DFT results

* gaseous NiH(iPr-amd)⁺, quartet, cation of: (N,N'-diisopropylacetamidinato)hydridonickel: r²SCAN-D4//ωB97X-D3(BJ) (remark: the doublet is spin-contaminated, so the true gap may differ much; a ground state's spin is unsure) electronic energy difference E(doublet) − E(quartet) -0.05 eV
* gaseous Cr(CO)4(NCMe)⁺, quartet, cation of: (acetonitrile)tetracarbonylchromium: PBE0-D3(BJ)//ωB97X-D3(BJ) (remark: a ground state's spin is unsure) electronic energy difference E(doublet) − E(quartet) 0.15 eV